{"formula": "Li2O4SiZn", "sg": "Pc", "xc": "HSE06", "volume per atom [Å³ per atom]": 10}
{"formula": "MoO32V8Y7", "sg": "C2", "xc": "r2SCANh", "volume per atom [Å³ per atom]": 11}
{"formula": "Bi2O2Sr5", "sg": "Ima2", "xc": "r2SCAN", "volume per atom [Å³ per atom]": 30}
{"formula": "Ba8Sr8Ca8Mo7TeO48", "sg": "F-43m", "xc": "r2SCAN", "volume per atom [Å³ per atom]": 14}
{"formula": "HfMo2O8", "sg": "C2/m", "xc": "optB86b-vdW", "volume per atom [Å³ per atom]": 15}
{"formula": "Cu4ErPt", "sg": "R3m", "xc": "r2SCAN", "volume per atom [Å³ per atom]": 15}
{"formula": "Lu8MnGe3O20", "sg": "P1", "xc": "r2SCAN", "volume per atom [Å³ per atom]": 13}
{"formula": "Sc4SnTe3", "sg": "I4/mmm", "xc": "r2SCAN+rVV10", "volume per atom [Å³ per atom]": 25}